Computed values

When N in bcc W at the Σ = 3 symmetric tilt boundary, GB plane (112), rotation axis [1$\bar{1}$0] (energetically preferred interstitial position, 0.74 nm² of boundary area per solute atom) is calculated with r²SCAN (remark: this method missed its lab check), the impurity segregation energy, bulk W interstitial site as zero (negative = exothermic segregation) is -1.84 eV.